Computed values

| compound | theory | energy per unit interface area [J/m²] |
|---|---|---|
| ZnO(000-1)–Hf5Si3 interface | DFT-r2SCAN | -3.34 |